{"compound": "Ba2Cd2Cu2S5", "space_group": "C2/m", "system": "cadmium vacancy (VCd), optimal growth conditions for forming the defect", "method": "r2SCAN with HSE06 band edges", "E_f(q = 0, EF = E_VBM) [eV]": 2.18, "E_f(q = -1, EF = E_VBM) [eV]": 2.23, "E_f(q = -2, EF = E_VBM) [eV]": 2.82}